DFT results

Crystal; Case; Method; Remark; Result
free-standing Hf0.5Zr0.5O2 slab (parent phase: tetragonal P42/nmc, orientation: (110), cation layers: 6); indexed on a 3.6 × 3.6 × 5.2 Å cell, Hf and Zr in alternate planes, with 1 × (3 O replaced by 2 N) on each face per 26 Å² cell; one-shot HSE06 on r²SCAN+rVV10 orbitals and geometries; "this method missed its lab check; it may have no barrier to the lower form; only metastable; the k-mesh can miss a band edge"; "ionisation energy (from the bulk band edge, face with the higher vacuum level) 9.10 eV; ionisation energy (from the bulk band edge, face with the lower vacuum level) 7.46 eV"
substrate-free HfO2 film 5 cation layers thick, cut parallel to the (-111) plane of the monoclinic P21/c crystal; with 1 HF taken up on each face per 44 Å² cell; one-shot HSE06 on r²SCAN+rVV10 orbitals and geometries; "this method missed its lab check; sensitive to the arrangement of H; the k-mesh can miss a band edge"; ionisation energy (from the bulk band edge, mean of both faces) 7.62 eV